According to DFT (r2SCAN), tetragonal Y3Fe4B4C3 (I4/mmm) has a density of states within about 0.4 eV of the Fermi energy of 0.454 states/eV per atom, a DOS spin polarization near E_F of -43.13 % and a maximum site-projected spin moment of 2.084 μ_B.
At the DFT-LDA level, a substitutional B impurity at the P site (site 4 of 4) in monoclinic ZnP2 (1/16 substitution) (remark: doubtful: the moment doesn't fit the electron count, so bands are partly filled on this k-mesh) shows a total magnetization of the cell of 0.585 μ_B and a maximum site-projected spin moment of 0.163 μ_B.
At the r²SCAN+D3(BJ)-ATM level, the (10-10) surface of ZrCuAl (P-62m) (5.7 Å film) shows a density of states within about 0.2 eV of the Fermi energy of 1.040 states/eV per atom.
According to DFT (r2SCAN), monoclinic PtBr3 (C2/c) has a computed VBM–CBM gap of 0.87 eV.
At the DFT (r2SCAN) level, a neutral Ga vacancy in PtPdAgGa (P4mm) (32-atom cell) shows a density of states within about 0.4 eV of the Fermi energy of 0.261 states/eV per atom.
At the DFT (r2SCAN) level, the orthorhombic Pd6Au5In(001) surface (Immm) (thickness t = 12.5 Å) shows a workfunction of 5.16 eV.
At the HISS level, the tetragonal FrInO2(110) surface (I-42d) (thickness t = 15.7 Å) shows a conduction band minimum below the vacuum level of 2.31 eV.
At the WC level, the tetragonal CoCu3Al4(110) surface (P4/mmm) (thickness t = 8.2 Å) shows a workfunction of 4.57 eV.
According to DFT (PBEsol), neutral H at an interstitial site in trigonal La3FeGa3Ge2 (P31m) (27-atom simulation cell, with respect to the elemental phases) (remark: doubtful: the cells may be in different spin or electronic states, so their differences needn't come from the stated change) has a ΔE_f of -0.39 eV.
At the rVV10 level, a substitutional N impurity at the S site (site 2 of 7) in monoclinic ordered NbMoS3.5Se0.5 (Pm) (1/14 substitution) shows a density of states within about 0.4 eV of the Fermi energy of 0.576 states/eV per atom.
According to rev-vdW-DF2, the orthorhombic TaRhP(010) surface (Pnma) (thickness t = 3.7 Å) has a workfunction of 4.95 eV.
At the DFT (PBEsol) level, monoclinic Sc4GeO8 (C2/m) shows a cell volume per atom of 11.8 A^3/atom.